First-principles data

Compound	Symmetry	System	Functional	Remark	Result
(11-20)-oriented MnFe2Ni surface	R-3m	slab thickness = 7.3 Å	DFT-PBEsol	doubtful	calculated band gap 0.00 eV
SrO3	Aea2	(100) surface, 8.8 Å film	DFT (r2SCAN)	-	ionization potential (IP) 4.26 eV
(10-10)-oriented UPt3 surface	P63/mmc	slab thickness = 9.8 Å	DFT (r2SCAN)	doubtful: the cell isn't fully relaxed	surface energy γ 1.77 J/m2
Ba2LaCu3O7	P4mm	Cl_O defect (site 3 of 4), sublattice concentration 1/28	DFT (r2SCAN)	-	DOS within ~0.4 eV of EF 0.336 states/eV per atom
Pd4Ag5Sn3	P3m1	-	DFT (r2SCAN)	-	DOS within ~0.4 eV of EF 0.349 states/eV per atom
Ti4MoC4N	R-3m	W_Mo defect, sublattice concentration 1/4	DFT-PBEsol	-	DOS within ~0.4 eV of EF 0.327 states/eV per atom
Zr2Rh25	I4/mmm	intermediate defect pair	PET-OMat-S (machine-learned potential)	-	E(pair) − E(isolated defects) -0.056 eV
(10-10)-oriented Ti3Cu4Ge2 surface	P-62m	slab thickness = 15.9 Å	HISS	-	calculated band gap 0.00 eV
Hf2TaAu	P4/mmm	-	PET-MAD-S 1.6 (machine-learned potential)	doubtful: it relaxed to a cell whose proportions differ from the given one's by over 8%	E_form -0.28 eV atom⁻¹
Bi3Te2Se	P-3m1	Sb_Bi defect (site 2 of 3), sublattice concentration 1/18	r2SCAN+rVV10	-	lattice parameter a 4.338 Å; c 24.43 Å; average bond length at the dopant site (6 nearest neighbors) 3.039 Å; relative change in mean atomic volume -0.315 %
NiAu	-	(001)-oriented slab, thickness ≈ 14 Å, Ag substituted for the outermost Au	PBEsol+DMFT	-	largest local d moment surviving at long times in the paramagnet 0.370 Bohr magnetons; highest instantaneous on-site magnetic moment of the d electrons 1.020 Bohr magnetons; mass enhancement m*/m 2.476
HfZrSn	Pnma	-	DFT (r2SCAN)	-	lattice parameter a 5.941 Å; b 4.842 Å; c 9.139 Å; ρ_calc 9.814 g cm⁻³; nearest-neighbor distance averaged over all atoms 2.989 Å; shortest nearest-neighbor distance 2.981 Å
CoPd3Si4	Pm	-	r2SCAN+rVV10	-	DOS within ~0.4 eV of EF 0.259 states/eV per atom
(110)-oriented Ta8Nb surface	I4/mmm	slab thickness = 7.0 Å	DFT (r2SCAN)	-	calculated band gap 0.00 eV
CoAg2Al2	R3m	(11-20) surface, 4.2 Å film	DFT-PBEsol	-	surface energy γ 1.37 J/m2
ordered Sn0.4Ge0.6	C2/c	In_Sn defect (next to 4 Ge), sublattice concentration 1/12	DFT-PBEsol	-	DOS within ~0.4 eV of EF 0.172 states/eV per atom